vdW-DF2 gives Cd substituting for Au in β-Ti3Au (Pm-3n) (1 in 16) a near-Fermi-level density of states (DOS, window half-width ≈ 0.4 eV) of 1.302 states/eV per atom. r²SCAN+SOC gives the neutral Vac_Ta defect (site 1 of 4) in NbTa4VC6 (P3m1) (48-atom cell) a near-Fermi-level density of states (DOS, window half-width ≈ 0.4 eV) of 0.329 states/eV per atom. DFT-LDA gives a neutral Ni-on-Nb antisite in NbNi2Al (P63/mmc) (32-atom cell) a near-Fermi-level density of states (DOS, window half-width ≈ 0.4 eV) of 0.648 states/eV per atom. AM05 gives Sr substituting for Ba in Ba2AuSb (P4/mmm) (12.5% Sr) a near-Fermi-level density of states (DOS, window half-width ≈ 0.4 eV) of 0.361 states/eV per atom. r²SCAN+rVV10 gives the Sn_Ga defect (5-fold site) in Ga2CuPtSr (Cmme) (1 in 12) a near-Fermi-level density of states (DOS, window half-width ≈ 0.4 eV) of 0.449 states/eV per atom. HSE03 gives Pd6YCa (P4/mmm) a near-Fermi-level density of states (DOS, window half-width ≈ 0.4 eV) of 0.429 states/eV per atom. TM predicts that Ga6AuY (P4/mmm) has a near-Fermi-level density of states (DOS, window half-width ≈ 0.4 eV) of 0.257 states/eV per atom. r²SCAN+SOC predicts that the Zn_Al defect (next to 6 Al, 3 Ta and 3 Zr) in Al2Ta3Zr3C4 (P3m1) (1 in 6) has a near-Fermi-level density of states (DOS, window half-width ≈ 0.4 eV) of 0.316 states/eV per atom.